Simulation summary

[r2SCAN] ordered InP₀.₅As₀.₅ (No. 160), +3% biaxial strain in the (0001) plane, other dimensions held: computed lowest direct bandgap = 0.169 eV
[HSE06] ordered Ba₀.₅Sr₀.₅AgZn (No. 164): B_0 = 32 GPa
[PET-OMat-S (machine-learned potential)] ordered SnS₀.₄Se₀.₄Te₀.₂ (No. 160), +2.4% biaxial strain in the (10-10) plane: min. optical phonon freq. at Γ (imag. as negative) = 25.65 cm-1
[HSE06] CrB-type titanium monoboride: average DOS within approximately ±0.2 eV of the Fermi level = 0.345 states/eV per atom, mean magnitude of the group velocity on the Fermi surface = 5.615 10⁵ m/s